Computed values

LaIn3Bi2 (C2/c), (001) surface, 4.6 Å film / r2SCAN+SOC (remark: doubtful) / density of states within about 0.2 eV of the Fermi level 0.274 states/eV per atom
Ni3Au2CuSn6 (P-3m1), (10-10) surface, 10.6 Å film / SG4 / density of states within about 0.2 eV of the Fermi level 0.543 states/eV per atom
(11$\bar{2}$0)-oriented ScCrAs$_{2}$ surface (R$\bar{3}$m), film thickness 3.8 Å / PBEsol / density of states within about 0.2 eV of the Fermi level 0.702 states/eV per atom / spin polarisation near the Fermi level 80.27 % / largest spin moment on one atom 2.661 μB
(010)-oriented NiV$_{2}$Se$_{4}$ surface (C2/m), film thickness 5.0 Å / SG4 / density of states within about 0.2 eV of the Fermi level 0.616 states/eV per atom
(100)-oriented TiTa$_{2}$Nb$_{2}$ surface (C2/m), film thickness 6.7 Å / SG4 / density of states within about 0.2 eV of the Fermi level 1.371 states/eV per atom
La$_{3}$Co$_{2}$Ga$_{3}$ (C2/m) / HSE06 / density of states within about 0.2 eV of the Fermi level 0.402 states/eV per atom
(001)-oriented FePd$_{5}$Cu$_{6}$ surface (Immm), film thickness 11.5 Å / WC / density of states within about 0.2 eV of the Fermi level 0.586 states/eV per atom / spin polarisation near the Fermi level -43.55 % / largest spin moment on one atom 3.216 μB
TaSnPtS$_{6}$ (Cm), free-standing 2D crystal, number of layers: 2 / r2SCAN / density of states within about 0.2 eV of the Fermi level 0.398 states/eV per atom
(101)-oriented PtCuGa$_{4}$ surface (P4/mmm), film thickness 6.7 Å / WC / density of states within about 0.2 eV of the Fermi level 0.287 states/eV per atom
RuNi$_{2}$Al$_{3}$ (P4/mmm) / rMS-RPBEl / density of states within about 0.2 eV of the Fermi level 0.338 states/eV per atom
Ti2CrCo (P4/mmm), (110) surface, 10.4 Å film / r2SCAN (remark: doubtful) / density of states within about 0.2 eV of the Fermi level 0.825 states/eV per atom / spin polarisation near the Fermi level -21.64 % / largest spin moment on one atom 3.176 μB
(001)-oriented NiCu$_{3}$ surface (Pmmn), film thickness 8.6 Å / BEEF-vdW / density of states within about 0.2 eV of the Fermi level 0.438 states/eV per atom
(10$\bar{1}$0)-oriented La$_{2}$Rh$_{3}$Ge surface (P6$_{3}$/mmc), film thickness 9.7 Å / rev-vdW-DF2 / density of states within about 0.2 eV of the Fermi level 0.705 states/eV per atom
Y$_{2}$ScRh$_{3}$ (Cmmm) / r2SCAN (remark: doubtful) / density of states within about 0.2 eV of the Fermi level 0.373 states/eV per atom
Co$_{5}$CuGa$_{4}$ (P4/mmm) / PBEsol / density of states within about 0.2 eV of the Fermi level 0.714 states/eV per atom / spin polarisation near the Fermi level -34.16 % / shear modulus (Hill average) 88.51 GPa / Young's modulus (Hill average) 231.5 GPa / elastic constant C11 262.0 GPa / elastic constant C12 172.6 GPa
Fe4PtNi (Pmmm), (110) surface, 6.2 Å film / LDA / density of states within about 0.2 eV of the Fermi level 1.248 states/eV per atom / spin polarisation near the Fermi level -72.71 % / largest spin moment on one atom 2.868 μB
TaIr, (101) film, about 11 Å thick ({210} on the underlying cubic axes), with Co for the outermost Ir / r2SCAN / density of states within about 0.2 eV of the Fermi level 0.825 states/eV per atom
Ca$_{3}$PtGa$_{3}$Sn$_{2}$ (P$\bar{6}$2m) / r2SCAN+SOC / density of states within about 0.2 eV of the Fermi level 0.305 states/eV per atom
Si2CGe (C2/m) / r2SCAN-L / density of states within about 0.2 eV of the Fermi level 0.105 states/eV per atom
(010)-oriented beta-RhBi$_{2}$ surface, film thickness 12.8 Å / PBEsol / density of states within about 0.2 eV of the Fermi level 0.509 states/eV per atom
(0001)-oriented IrZn$_{2}$Ge surface (P6$_{3}$/mmc), film thickness 8.2 Å / v2-sregTM / density of states within about 0.2 eV of the Fermi level 0.233 states/eV per atom
(10$\bar{1}$0)-oriented ScZn$_{2}$ surface (P6$_{3}$/mmc), film thickness 4.5 Å / vdW-DF-C09 / density of states within about 0.2 eV of the Fermi level 1.215 states/eV per atom
(010)-oriented YbPtGe surface (Pnma), film thickness 8.7 Å / r2SCAN (remark: doubtful) / density of states within about 0.2 eV of the Fermi level 2.744 states/eV per atom
(001)-oriented Mg$_{5}$TiIr$_{6}$ surface (Immm), film thickness 13.0 Å / HISS / density of states within about 0.2 eV of the Fermi level 0.289 states/eV per atom